First-principles data

The (01-1) surface of KZr5Te10 [P-1] (another cut) was studied in DFT (LDA), where its surface energy equals 0.1 J m⁻².
the B2 HoCd(210) surface was studied in DFT-r2SCAN, where its surface energy equals 1.3 J m⁻².
The (221) surface of CO2 [Pa-3] was studied in r2SCAN+rVV10, where its surface energy equals 0.1 J m⁻².
the CaLaGe(10-10) surface [P6₃/mmc] was studied in r2SCAN+rVV10, where its surface energy equals 0.9 J m⁻².
the MnFe₂Ga₃(131) surface [Cmmm] was studied in DFT-r2SCAN, where its surface energy equals 1.2 J m⁻².
The (021) surface of Tl2Pb2Te3 [C2/c] was studied in r2SCAN+rVV10, where its surface energy equals 0.3 J m⁻².
the Al₂SiTe(210) surface [Pna2₁] was studied in DFT-r2SCAN, where its surface energy equals 0.7 J m⁻².
the Pb₁₅ZnTe₁₆(310) surface [Im-3m] was studied in DFT-r2SCAN, where its surface energy equals 0.2 J m⁻².
Within DFT-r2SCAN, the C15 LaIr₂(331) surface is found to have a surface energy of 1.7 J m⁻².
Within DFT-r2SCAN, the Ni₂V₄O₉(101) surface [Cc] is found to have a surface energy of 1.3 J m⁻².
the magnesium tetraphosphide(10-2) surface [P2₁/c] was studied in DFT-r2SCAN, where its surface energy equals 0.9 J m⁻².
Within r2SCAN+rVV10, the Bi₃TeSe₆(10-2) surface [P2₁/m] is found to have a surface energy of 0.2 J m⁻².
the Na₂Ga₄O₇(10-11) surface [P-31m] was studied in r2SCAN+rVV10 (remark: perhaps lowered by a distortion), where its surface energy equals 1.4 J m⁻².
Within DFT-r2SCAN, the BiZrO₄(01-1) surface [P-1] is found to have a surface energy of 0.7 J m⁻².
Within r2SCAN+rVV10, the BaY₂S₄(001) surface [Pnma] is found to have a surface energy of 0.8 J m⁻².
Within DFT-r2SCAN, the LaTi₂Ir₂(001) surface [I4/mmm] is found to have a surface energy of 1.5 J m⁻².
Within DFT-r2SCAN, the In₈Cr(PF₆)₇F₆(10-1) surface [P1] (remark: perhaps lowered by a distortion) is found to have a surface energy of 0.1 J m⁻².
Within DFT-r2SCAN, the HfNb₂C₂(01-15) surface [R3m] is found to have a surface energy of 2.1 J m⁻².
The (110) surface of Hf2Ni21B6 [Fm-3m] (no spin) was studied in DFT-PBEsol, where its surface energy equals 2.8 J m⁻².
The (02-21) surface of Co2Ga3 [P-3m1] was studied in DFT-r2SCAN, where its surface energy equals 1.5 J m⁻².
Within r2SCAN+rVV10, the Sc₂BiTe(10-10) surface [P6₃/mmc] is found to have a surface energy of 0.8 J m⁻².
Within r2SCAN+rVV10, the (010) surface of Zr3Fe4Si4 [Immm] is found to have a surface energy of 2.5 J m⁻².
Within r2SCAN+rVV10, the (110) surface of Cu2Al2TeSe3 [C2] is found to have a surface energy of 0.6 J m⁻².
Within DFT-r2SCAN, the quadruple perovskite calcium copper ruthenate(411) surface is found to have a surface energy of 1.6 J m⁻².
Within r2SCAN+rVV10, the Zr₃Ni₃Sb₄(411) surface [I-43d] (spin polarisation off) (remark: may be polar) is found to have a surface energy of 1.7 J m⁻².
the Sr₂IrTaO₆(40-1) surface [C2/m] was studied in DFT-r2SCAN, where its surface energy equals 1.6 J m⁻².
the Ac₂SnTe(001) surface [I4₁/amd] was studied in DFT-r2SCAN, where its surface energy equals 0.5 J m⁻².
the La₃ZrO(111) surface [Pm-3m] was studied in DFT-PBEsol, where its surface energy equals 1.1 J m⁻².
Within DFT-r2SCAN, the (10-1) surface of Mg8Hg3BeSe12 [P1] is found to have a surface energy of 0.4 J m⁻².
the ScRh₁₆Pt₇(100) surface [Cm] was studied in DFT-r2SCAN, where its surface energy equals 2.5 J m⁻².
the NaLaPb₂(311) surface [P4/mmm] was studied in DFT-r2SCAN, where its surface energy equals 0.6 J m⁻².
Within r2SCAN+rVV10, the Sc₃TiO(100) surface [Pm-3m] is found to have a surface energy of 1.5 J m⁻².